r²SCAN predicts that Zn3MoO6 (zinc molybdenum oxide) (P-42_1m) has a density of 5.50 g/cm³, an energy above competing phases of 72 meV/atom and a cohesive energy of 4.48 eV/atom.
r²SCAN+rVV10 gives Sr5Bi6NiO12Br6 (Amm2) a density of 6.52 g/cm³, an energy above competing phases of 43 meV/atom and a cohesive energy of 4.42 eV/atom.
r²SCAN predicts that Y2Fe5Co12 intermetallic (R-3m) has a density of 7.87 g/cm³, an energy above competing phases of 87 meV/atom, a cohesive energy of 4.72 eV/atom and a states at Fermi level of 0.79 per eV per atom.
In experiments on Mn3Ir (L12 (AuCu3 type), Pm-3m), the density is 11070 kg/m³. r²SCAN gives Mn3Ir (I4/mmm) a density of 10.65 g/cm³, an energy above competing phases of 9 meV/atom, a cohesive energy of 4.56 eV/atom and a states at Fermi level of 0.56 per eV per atom.
r²SCAN gives LaGaMoO6 (lanthanum gallium molybdenum oxide) (P2_1/m) a density of 5.81 g/cm³ and a cohesive energy of 5.87 eV/atom.
r²SCAN predicts that LaCr3 (R-3m) has a density of 5.88 g/cm³, an energy above competing phases of 68 meV/atom, a cohesive energy of 3.53 eV/atom and a states at Fermi level of 0.44 per eV per atom.
r²SCAN gives CoPd5Te4 (cobalt palladium telluride) (C2) a density of 8.70 g/cm³, an energy above competing phases of 51 meV/atom, a cohesive energy of 3.73 eV/atom and a states at Fermi level of 0.40 per eV per atom.
r²SCAN+rVV10 gives BiPtTiO6 (P21212) a density of 8.72 g/cm³, an energy above competing phases of 88 meV/atom and a cohesive energy of 5.12 eV/atom.
r²SCAN+rVV10 predicts that NbRuS4 (niobium ruthenium sulfide) (P1) has a density of 5.22 g/cm³, an energy above competing phases of 69 meV/atom, a cohesive energy of 5.21 eV/atom and a states at Fermi level of 0.09 per eV per atom.
r²SCAN predicts that MgWO3 (magnesium tungsten oxide) (P-1) has a density of 7.97 g/cm³, an energy above competing phases of 125 meV/atom and a cohesive energy of 6.03 eV/atom.
PBEsol gives CoPd5ZnS2 (cobalt palladium zinc sulfide) (I-4m2) a density of 9.12 g/cm³, an energy above competing phases of 67 meV/atom and a states at Fermi level of 0.66 per eV per atom.
r²SCAN gives RuOs2O6 (ruthenium osmium oxide) (Pbcn) a density of 10.36 g/cm³, an energy above competing phases of 56 meV/atom, a cohesive energy of 5.46 eV/atom and a states at Fermi level of 0.38 per eV per atom.
r²SCAN gives AgAl3O5 (silver aluminum oxide) (P2_1/m) a density of 4.98 g/cm³, an energy above competing phases of 32 meV/atom and a cohesive energy of 5.87 eV/atom.
r²SCAN gives Sc3Ge2 (scandium germanide) (I-42d) a density of 4.46 g/cm³, an energy above competing phases of 108 meV/atom, a cohesive energy of 4.78 eV/atom and a states at Fermi level of 0.60 per eV per atom.
r²SCAN+U predicts that Ni3MoO6 (C2/m) has a density of 5.51 g/cm³ and an energy above competing phases of 81 meV/atom.
r²SCAN gives anti-Ruddlesden-Popper Ca4P2O a density of 2.61 g/cm³, an energy above competing phases of -34 meV/atom and a cohesive energy of 4.47 eV/atom.